First-principles data

O16Sc5Sr4Y3 (#6); SevenNet-l3i5 (machine-learned potential); mixing enthalpy with respect to Pnma SrY2O4 and Pnma SrSc2O4: 16.52 meV atom⁻¹